Calculated properties

| Formula | Symmetry | Case | Functional | Remark | Result |
|---|---|---|---|---|---|
| Ta₂NbW₃Mo₆ | Immm | (001) facet, 13.4 Å thick film | PBEsol | doubtful | density of states within about 0.2 eV of the Fermi level 0.618 states/eV per atom |
| CaLa₅Au₆ | Immm | - | PBEsol | - | energy of formation -0.75 eV per atom |
| Ti₄VBi₂ | I4/mcm | - | PBEsol | - | lowest optical phonon at the zone centre (negative if imaginary) 64.33 cm⁻¹ |
| IrCo₄Ag₃ | P3m1 | (11-20) facet, 6.7 Å thick film | r2SCAN | - | theoretical band gap 0.00 eV |
| Ru₂PtAg | R3m | (11-20) facet, 8.1 Å thick film | HSE06 | - | theoretical band gap 0.00 eV |
| 4Hc-TaSe₂ | P6₃mc | Cd_Ta (site 1 of 2), on 1 of 12 sublattice sites | r2SCAN | doubtful: it includes the strain energy of another functional's geometry | substitution energy 2.94 eV |
| Sr₂Mg₄InGa₃ | P-4m2 | In_Ga⁰ (4-fold site), 30 atoms/cell | PBEsol | - | density of states within about 0.4 eV of the Fermi level 0.507 states/eV per atom |
| V₃W | P4/mmm | neutral vanadium on the W site, 32 atoms/cell | r²SCAN+SOC | - | density of states within about 0.4 eV of the Fermi level 1.332 states/eV per atom |